Calculated properties

crystal & system & theory & remark & result \\
\hline
clean (110) surface of tungsten & reaction MoCl5 → MoCl5* (between the inhibitors) at a full inhibitor layer of FC6H4NH2 (bound by FC6H4NH2 → C6H5NF* + ½ H2; 2.7 per nm²), A = 1.48 nm², P = 10 Pa & transition-state theory on r2SCAN+rVV10 & not checked against measurements; each molecule is taken to wait as the bound ion; from a constrained structure, not a true saddle; the adsorbed precursor is ionized, so this holds only at about one per cell; the inhibitors move aside, over an unknown barrier; the top may be a constrained point on the way into the layer; with estimated vibrations & Arrhenius activation energy of the reaction from the adsorbed state (400 °C) 1.48 eV; log10 of the prefactor of the reaction from the adsorbed state in s⁻¹ (400 °C) 11.8; log10 of the rate constant of the reaction from the adsorbed state in s⁻¹ (400 °C) 0.7 \\
clean (111) surface of platinum & reaction MoO2Cl2 → MoO2Cl* + Cl* at a full inhibitor layer of acetic acid (bound by AcOH → C2H3O2* + ½ H2; 7.2 per nm²), A = 1.67 nm², P = 10 Pa & transition-state theory on rev-vdW-DF2//r2SCAN+rVV10 & not checked against measurements; an inhibitor lifts off the surface, over an unknown barrier; from a constrained structure, not a true saddle; includes a rearrangement of the surface; the inhibitors move aside, over an unknown barrier; the top may be a constrained point on the way into the layer; with estimated vibrations & Arrhenius activation energy of the reaction from the adsorbed state (400 °C) 1.41 eV; log10 of the rate constant of the reaction from the adsorbed state in s⁻¹ (400 °C) 2.1; log10 of the reverse rate constant in s⁻¹ (400 °C) 2.2; log10 of the forward rate per site in s⁻¹, ignoring the reverse reaction (400 °C) -7.5 \\
bare Mo(110) & reaction Hf(MeCp)2Me2 → Hf(MeCp)2Me* + Me* (Hf(MeCp)2Me2 = dimethylbis(methylcyclopentadienyl)hafnium), 1.12 nm² cell, gas at 10 Pa & transition-state theory on r2SCAN+rVV10 & this method missed its lab check on sticking probabilities; from a constrained structure, not a true saddle; the adsorbed molecule has a nearly broken bond; with estimated vibrations & log10 of the prefactor of the reaction from the adsorbed state in s⁻¹ (250 °C) 13.5; log10 of the rate constant of the reaction from the adsorbed state in s⁻¹ (250 °C) 4.0 \\
H–Si(110) (every top-layer Si singly H-terminated) & reaction Si-H* + MoOCl4 → Si-(MoOCl4·H)*, A = 1.25 nm², P = 10 Pa & transition-state theory on r2SCAN+rVV10 & this method missed its lab check on sticking probabilities; an electron probably moves on adsorption; the path was followed in a higher electronic state; with estimated vibrations & log10 of the prefactor of the reaction from the adsorbed state in s⁻¹ (250 °C) 14.8; log10 of the rate constant of the reaction from the adsorbed state in s⁻¹ (250 °C) 3.1 \\